- Ta3NbC (110) surface [No. 12], film 12.5 angstroms in thickness: HSE12s (remark: doubtful: it includes the strain energy of another functional's geometry) surface energy per unit area 3.40 J/m^2
- NiAu4Zn3 [P4/mmm], (110) surface, 11.1 Å film: hybrid DFT (HSE06) (remark: doubtful: it includes the strain energy of another functional's geometry) surface energy per unit area 0.92 J/m^2
- Heusler NbCo2Al (110) surface [No. 225], film 8.3 angstroms in thickness: hybrid DFT (HSE06) (remark: doubtful: it includes the strain energy of another functional's geometry) surface energy per unit area 2.76 J/m^2
- La5CoAu2 (100) surface [No. 55], film 9.0 angstroms in thickness: vdW-DF-cx (remark: doubtful: it includes the strain energy of another functional's geometry) surface energy per unit area 1.06 J/m^2
- Sc5BiSe4 [Immm], (100) surface, 7.8 Å film: BEEF-vdW (remark: doubtful: it includes the strain energy of another functional's geometry) surface energy per unit area 0.75 J/m^2
- Zr2MoB6 (10-10) surface [No. 191], film 13.9 angstroms in thickness: r2SCAN+SOC (remark: doubtful: it includes the strain energy of another functional's geometry) surface energy per unit area 2.66 J/m^2
- SrLa2P [R3m], (11-20) surface, 4.1 Å film: hybrid DFT (HSE06) (remark: doubtful: it includes the strain energy of another functional's geometry) surface energy per unit area 0.72 J/m^2
- Co [P6/mmm], (0001) surface, 4.0 Å film: MEAM (force field) surface energy per unit area 2.09 J/m^2; vs experiment: Co (Fm-3m): mean surface energy = 1.95 J/m² (solid at melting point)
- vanadium tetraphosphide (001) surface [No. 15], film 5.4 angstroms in thickness: MS1 (remark: doubtful: it includes the strain energy of another functional's geometry) surface energy per unit area 0.88 J/m^2
- Mg3Hf2 (11-20) surface [No. 166], film 9.5 angstroms in thickness: MS0 (remark: doubtful: it includes the strain energy of another functional's geometry) surface energy per unit area 1.29 J/m^2
- ordered In0.2Ga0.8P0.2As0.8 (100) surface [No. 44], film 8.1 angstroms in thickness: MACE-MPA-0 (machine-learned potential) surface energy per unit area 0.53 J/m^2
- La2FePdO6 (11-20) surface [No. 148], film 5.6 angstroms in thickness: DFT (r2SCAN) (remark: not the ground state) surface energy per unit area 0.76 J/m^2
- CeAgAs2 [P4/nmm], (100) surface, 6.1 Å film: optPBE-vdW (remark: doubtful: it includes the strain energy of another functional's geometry) surface energy per unit area 1.27 J/m^2
- AgCuGeSe3 [Cc], (010) surface, 18.1 Å film: DFT (r2SCAN) surface energy per unit area 0.35 J/m^2
- barium cuprate (10-10) surface [No. 152], film 16.3 angstroms in thickness: r2SCAN+rVV10 surface energy per unit area 0.92 J/m^2
- PdPt2NiGe2 [P3m1], (11-20) surface, 4.0 Å film: DFT (PBEsol) surface energy per unit area 1.59 J/m^2
- LaAsP [P21/c], (110) surface, 10.1 Å film: DFT (r2SCAN) surface energy per unit area 1.06 J/m^2
- TiAu2Al [Fm-3m], (110) surface, 9.0 Å film: MACE-MPA-0 (machine-learned potential) surface energy per unit area 1.04 J/m^2
- BaPdSbO6 (11-20) surface [No. 149], film 5.3 angstroms in thickness: mBEEF (remark: doubtful: it includes the strain energy of another functional's geometry) surface energy per unit area 1.00 J/m^2
- SnZnO2 (010) surface [No. 6], film 5.1 angstroms in thickness: vdW-DF2 (remark: doubtful: it includes the strain energy of another functional's geometry) surface energy per unit area 0.56 J/m^2
- RhCoAl2 [Fm-3m], (110) surface, 8.2 Å film: MS-B86bl (remark: doubtful: it includes the strain energy of another functional's geometry) surface energy per unit area 2.21 J/m^2
- AuSn2Sb (11-20) surface [No. 166], film 4.2 angstroms in thickness: PET-OMat-S (machine-learned potential) surface energy per unit area 0.36 J/m^2
- Hf4CN (010) surface [No. 65], film 15.1 angstroms in thickness: DFT (PBEsol) surface energy per unit area 2.33 J/m^2
- CdHg2SeTe2 (010) surface [No. 36], film 7.8 angstroms in thickness: DFT (PBEsol) surface energy per unit area 0.18 J/m^2